Calculated properties

SrLa<sub>2</sub>S<sub>2</sub>F<sub>4</sub> (I4/mmm), Bi<sub>S</sub>, 1 in 8 by DFT (r2SCAN) → calculated gap between filled and empty levels 0.487 eV
ringwoodite (Mg<sub>2</sub>SiO<sub>4</sub>), Co<sub>Mg</sub>, 1 in 16 by hybrid DFT (HSE06) → calculated gap between filled and empty levels 2.746 eV, net spin moment of the cell 3 μB, largest spin moment on one atom 2.687 μB
Si<sub>5</sub>C<sub>3</sub> (I-42m) by DFT-LDA → calculated gap between filled and empty levels 0.099 eV
pyrite-type PbO<sub>2</sub>, Zn<sub>Pb</sub>, 12.5% Zn by DFT (PBEsol) → calculated gap between filled and empty levels 0.000 eV
CaAl2O4 (P21/m), Pt substituting for Al (site 2 of 2), 12.5% Pt by CAM-B3LYP → calculated gap between filled and empty levels 5.848 eV, net spin moment of the cell 1 μB, largest spin moment on one atom 0.638 μB
Bi<sub>2</sub>Sb<sub>4</sub>SeTe<sub>8</sub>, neutral Se<sub>Sb</sub> (site 3 of 4) in a sheet, 30-atom cell by hybrid DFT (HSE06) → calculated gap between filled and empty levels 0.000 eV
TlSe-type In<sub>0.5</sub>Ga<sub>0.5</sub>Te (I4/mcm), S<sub>Te</sub>, 6.25% S by optB86b-vdW → calculated gap between filled and empty levels 0.000 eV
Pb<sub>5</sub>SnTe<sub>6</sub> (P-3m1), In<sub>Pb</sub> (site 1 of 3), 1 in 15 by DFT (PBEsol) → calculated gap between filled and empty levels 0.000 eV, calculated widest gap near the Fermi level 0.314 eV
TaCoCuAl (F-43m), Ir<sub>Co</sub>, 1 in 8 by DFT (r2SCAN) → calculated gap between filled and empty levels 0.040 eV
CdHg3SeTe3 (R3m), Sb substituting for Se, 1 in 4 by BEEF-vdW → calculated gap between filled and empty levels 0.000 eV
In<sub>3</sub>Ga<sub>3</sub>P<sub>5</sub>As (Pm), Ge<sub>Ga</sub> (site 1 of 3), 1 in 6 by DFT-LDA → calculated gap between filled and empty levels 0.000 eV
Sn2Si3C2Ge3 (C2), neutral Si vacancy (site 1 of 2), 30-atom cell by MS2 → calculated gap between filled and empty levels 0.000 eV